{"compound": "monoclinic As4 Ca4 Cd1 Zn1", "space_group": "Cm", "method": "r2SCAN+D3(BJ)", "hole mass (harmonic mean over directions) [m_e]": 0.310}
{"compound": "orthorhombic Al4 Ru1 Ti1", "space_group": "Amm2", "method": "SevenNet-l3i5 (machine-learned potential)", "remark": "without LO-TO splitting", "top optical phonon [cm-1]": 360}
{"compound": "Bi2S2Se", "space_group": "Immm", "method": "TPSSh", "computed band gap [eV]": 1.31}
{"compound": "zinc selenide", "system": "+1% biaxial strain parallel to (110)", "experiment": "unstrained ZnSe (cubic, F-43m): band gap = 2.67 eV (300 K)", "method": "HSE06", "computed smallest direct gap [eV]": 2.310}